r²SCAN gives a random alloy of GdGa0.5Sc0.5O3 (Pnma) a formation energy of -3.4 eV/atom.
r²SCAN predicts that a randomly substituted solid solution of LaRuPt (Fd-3m, #227) has a formation energy of -0.7 eV/atom.
r2SCAN+rVV10 gives a randomly substituted solid solution of Ge0.75Cd0.25Se (Pnma, #62) (remark: The cell didn't keep the structure that is given, since its atoms moved up to 2.6 Å from their sites and it was strained by 11%, so its values are those of a distorted form) a formation energy of -0.3 eV/atom.
r2SCAN+rVV10 gives cesium lithium aluminum phosphide (Cs2LiAlP2) (Ibam, #72) a formation energy of -0.8 eV/atom.
r²SCAN predicts that a randomly substituted solid solution of Ti0.75Hf0.25Si (Pnma, #62) has a formation energy of -0.8 eV/atom.
r²SCAN gives a randomly substituted solid solution of GaN0.964As0.036 (F-43m, #216) a formation energy of -0.6 eV/atom.
r²SCAN predicts that a randomly substituted solid solution of Mg0.375Cu0.625WO4 (P2/c, #13) (remark: The cell didn't keep the structure that is given, since it was strained by 5%, so its values are those of a distorted form) has a formation energy of -2.1 eV/atom.
r²SCAN gives a random alloy of CuW0.375Mo0.625O4 (P-1) a formation energy of -1.7 eV/atom.